Simulation summary

Calculations on oxygen interstitial in low-density a-InGaZnO4 with a density of 5.53 g cm⁻³ (peroxide configuration when the defect charge is 0, one O coordinated by Zn (1.96 Å) and In (2.13 Å), the other by three In (2.18, 2.24, 2.33 Å)) with HSE06 (remark: a learned potential made the glass; not checked against measurements, and a related check on crystals missed; the RPA puts such levels lower in energy; one site in one model; includes a lasting rearrangement of the glass) yield a transition level ε(0/-2) measured down from the CBM of 0.71 eV. Calculations on Cr on Si's site in alpha-quartz SiO2 [P3221] (charge +1, spin 1/2, about C2 symmetry, nucleus: Si with 4 O at 1.59 to 1.67 Å, 3.17 Å from the atom with the most spin, mean of 2 alike) with PBEsol on HSE06 geometries (remark: the isotropic part lacks core polarization) yield an isotropic hyperfine constant a(²⁹Si) of -6.64 MHz and a ²⁹Si anisotropic hyperfine parameter b (with A∥ = a + 2b) of -0.93 MHz. With r2SCAN, we obtain for the silicon-boron pair (Si_{i}–B_{Si}) in Si (silicon) (energetically preferred configuration in each charge state) a minimum principal component of the elastic dipole tensor, charge state -1, Fermi level at the valence band maximum (positive for expansion) of -7.2 eV, an intermediate principal double-force moment of the defect (elastic dipole, positive = expansive), charge -1, Fermi level at the top of the valence band of -6.4 eV and a largest principal value of the elastic dipole tensor in charge state -1 with the Fermi level at the VBM (positive for lattice expansion) of 14.8 eV. With PBEsol (partly with r2SCAN force constants) + T-matrix and Boltzmann transport, we obtain for a substitutional yttrium impurity at the gallium site in alpha-gallium(III) oxide [R-3c] (neutral defects, 1 × 10²⁰ cm⁻³, directionally averaged) (remark: the same calculation in r2SCAN missed its lab check) a κ_lat at 300 K with the defects modeled as pure mass disorder of 15.2 W/m·K and a lattice thermal conductivity at 300 K with defect scattering from force-constant changes only of 13.7 W/m·K.